Simulation summary

monoclinic HfO₂, V_Hf–W_Hf complex, net magnetization 1 μB (q = +1), 0 μB (q = 0), metastable geometry for q = 0 by HSE06 (remark: one charge is never the lowest (negative U); from an extrapolated curve; such barriers missed their lab check, and real ones can be far lower) → classical thermal barrier for electron capture from the 1D configuration-coordinate model, starting charge state +1 0.95 eV
monoclinic ZrO2 (space group P21/c), interstitial O, net spin 0 μB at charge +2 and 1 μB at charge +1 by r2SCAN (remark: one charge is never the lowest (negative U); from an extrapolated curve; such barriers missed their lab check, and real ones can be far lower) → classical thermal barrier for electron capture from the 1D configuration-coordinate model, starting charge state +2 0.06 eV
4H-SiC (space group P6₃mc, No. 186), Oᵢ–Cᵢ complex, spin magnetic moments of 1 and 0 μB in charge states -1 and -2, respectively by HISS (remark: such barriers missed their lab check, and real ones can be far lower) → classical thermal barrier for electron capture from the 1D configuration-coordinate model, starting charge state -1 0.16 eV, Marcus barrier height for electron trapping at the defect with charge -1 0.08 eV
alpha-Al₂O₃, In_Al defect, spin magnetic moments of 0 and 1 μB in charge states 0 and -1, respectively by r2SCAN (remark: one charge is never the lowest (negative U); from an extrapolated curve; such barriers missed their lab check, and real ones can be far lower) → classical thermal barrier for electron capture from the 1D configuration-coordinate model, starting charge state 0 0.15 eV, Marcus barrier height for electron trapping at the defect with charge 0 0.16 eV
Si-I, Pt_Si–Ge_Si complex, spin magnetic moments of 1 and 0 μB in charge states +1 and 0, respectively by r2SCAN (remark: the spin is unsure; the pair isn't bound at some charges; the carrier changes its orbital on the way; from an extrapolated curve; such barriers missed their lab check, and real ones can be far lower) → classical hole capture barrier at charge 0 from the configuration coordinate diagram 0.05 eV
wurtzite GaN (space group P63mc), Be on Ga's site next to Zn on Ga's site, net spin 1 μB at charge -1 and 0 μB at charge -2 by r2SCAN (remark: the pair isn't bound at some charges; such barriers missed their lab check, and real ones can be far lower) → classical thermal barrier for electron capture from the 1D configuration-coordinate model, starting charge state -1 0.72 eV
InGaZnO4 (space group P2/m), Ga on Zn's site next to a vacancy of Zn, with its cations ordered, net spin 1 μB at charge 0 and 0 μB at charge -1 by r2SCAN (remark: one charge is never the lowest (negative U); such barriers missed their lab check, and real ones can be far lower) → classical thermal barrier for electron capture from the 1D configuration-coordinate model, starting charge state 0 0.55 eV
bixbyite In₂O₃ (space group Ia3̄, No. 206), V_O–Mg_In complex, In sublattice position coordinated by 6 O atoms, mean separation 2.19 Å, total spin magnetization 1 μB (charge state +2), 0 μB (charge state +1), metastable state of the +1 defect by DD-r2SCAN (remark: such barriers missed their lab check, and real ones can be far lower) → classical thermal barrier for electron capture from the 1D configuration-coordinate model, starting charge state +2 0.31 eV
monoclinic Ga₂O₃, V_Ga–Zr_Ga complex, 4-fold O-coordinated Ga site (mean distance 1.84 Å) and 4-fold O-coordinated Ga site (mean distance 1.84 Å), total magnetic moment 2 μB for q = +2 and 1 μB for q = +1 by HSE06 (remark: the same atoms are lower as another defect; one charge is never the lowest (negative U); the pair isn't bound at some charges; the carrier changes its orbital on the way; one vibration describes it poorly; from an extrapolated curve; such barriers missed their lab check, and real ones can be far lower) → classical thermal barrier for electron capture from the 1D configuration-coordinate model, starting charge state +2 0.04 eV